With r²SCAN + Landauer transport, we obtain for the L12 Al3Sc Σ5 (310)[001] symmetric tilt boundary with Ru replacing Sc (areal solute density 1.89 atoms/nm²) (remark: this method missed its lab check on pure metals' clean boundaries; may not be converged) an impurity-induced excess boundary resistance (resistance × area) of 0.45 fΩ m², a resistance–area product (RA) of 2.24 fΩ m², a mean probability of electron backscattering at the interface of 56.5 % and a Landauer–Büttiker conductance per unit area of 0.2519 ×10¹⁵ S/m².

With PBEsol + Landauer transport, we obtain for N at the Σ7 (21-30)[0001] symmetric tilt grain boundary in hcp Ru (interstitial, 1.64 solute atoms per nm²) (remark: the same calculation in r2SCAN missed its lab check on pure metals' clean boundaries) an impurity-induced excess boundary resistance (resistance × area) of 0.098 fΩ m², a resistance–area product (RA) of 0.678 fΩ m², a mean probability of electron backscattering at the interface of 49.7 % and a Landauer–Büttiker conductance per unit area of 0.7334 ×10¹⁵ S/m².

With LAK + Landauer transport, we obtain for Ag at the Σ7 (321) symmetric tilt boundary with a [-111] tilt axis in fcc copper (taking the place of copper atoms, 1.05 solute atoms per square nanometre) (remark: the same calculation in r2SCAN missed its lab check on pure metals' clean boundaries; may not be converged) an impurity-induced excess boundary resistance (resistance × area) of 0 fΩ m², a resistance–area product (RA) of 0.162 fΩ m², a mean probability of electron backscattering at the interface of 15.6 % and a Landauer–Büttiker conductance per unit area of 0.9634 ×10¹⁵ S/m².

Calculations on Co at the Σ5 (210)[001] symmetric tilt grain boundary in fcc Rh (substituting for Rh, 1.24 solute atoms per nm²) with PBEsol + Landauer transport (remark: the same calculation in r2SCAN missed its lab check on pure metals' clean boundaries; what a magnetic solute adds depends strongly on the functional; may not be converged) yield an impurity-induced excess boundary resistance (resistance × area) of 0.029 fΩ m², a resistance–area product (RA) of 0.346 fΩ m², a mean probability of electron backscattering at the interface of 44.8 % and a Landauer–Büttiker conductance per unit area of 1.293 ×10¹⁵ S/m².